DFT results

Formula & Symmetry & Method & Remark & Energy relative to the composition-weighted average of TaVGe and WVGe in their P4/nmm forms [meV per atom] \\
\hline
TaWV2Ge2 & P4mm & MACE-MPA-0 (machine-learned potential) & doubtful: the cell and its end members may not have kept one structure & 9.245 \\